DFT (LDA) gives AsScSeTe₂ (#160) a Hill-averaged shear modulus GH of 33.87 GPa, a Young's modulus E in the Hill approximation of 83.32 GPa, a C11 of 104.3 GPa, a C12 of 27.80 GPa and a C13 of 31.79 GPa.
PET-OMAD-S (machine-learned potential) gives Mo₆SnAs (#200) a Hill-averaged shear modulus GH of 115.2 GPa, a Young's modulus E in the Hill approximation of 296.3 GPa, a C11 of 437.1 GPa, a C12 of 126.5 GPa and a C44 of 94.26 GPa.
PET-OMat-S (machine-learned potential) gives InYAl2N4 (P-42m) a Hill-averaged shear modulus GH of 58.34 GPa, a Young's modulus E in the Hill approximation of 154.3 GPa, a C11 of 200.6 GPa, a C12 of 109.3 GPa, a C13 of 119.7 GPa and a C33 of 203.9 GPa.
MACE-MPA-0 (machine-learned potential) gives RuCu3Al8 (C2) a Hill-averaged shear modulus GH of 41.78 GPa, a Young's modulus E in the Hill approximation of 111.6 GPa, a νH of 0.336, an aggregate compressional wave velocity VP of 6.038 km s⁻¹, a polycrystalline transverse sound velocity of 3.001 km s⁻¹ and an elastic Debye temperature θD of 405.3 K.
MACE-MPA-0 (machine-learned potential) predicts that TaMnB₄ (#160) has a Hill-averaged shear modulus GH of 187.3 GPa, a Young's modulus E in the Hill approximation of 456.5 GPa, a C11 of 517.6 GPa, a C12 of 145.4 GPa, a C13 of 148.9 GPa and a C33 of 514.0 GPa.
DFT-PBEsol gives AgIn₃As₂Se₂ (#115) (remark: doubtful) a Hill-averaged shear modulus GH of 17.79 GPa, a Young's modulus E in the Hill approximation of 48.17 GPa, a C11 of 84.70 GPa, a C12 of 34.41 GPa, a C13 of 46.27 GPa and a C33 of 70.42 GPa.
PET-OMat-S (machine-learned potential) gives ZrTa₇Si₈ (#38) a Hill-averaged shear modulus GH of 61.26 GPa and a Young's modulus E in the Hill approximation of 163.3 GPa.
PET-OMat-S (machine-learned potential) predicts that MnFeF₄ (#65) has a Hill-averaged shear modulus GH of 29.88 GPa and a Young's modulus E in the Hill approximation of 80.38 GPa.